First-principles data

vdW-DF3-opt2 gives ordered AlAs₀.₇₅Sb₀.₂₅ in I2₁2₁2₁ a computed band gap of 1.33 eV.

r2SCAN+SOC gives La₃Sn₄Ge₂ in C2/m a formation energy of -0.64 eV per atom.

r²SCAN predicts that KLaSn₂O₆ in I4̄2m (+2% biaxial strain in the (001) plane, other dimensions held) has a mean electron effective mass of 0.32 electron masses.

HSE predicts that Sn₂Ge₃O₈ in C2/m (on the lattice of Zn2Ge3O8) has a computed band gap of 2.65 eV.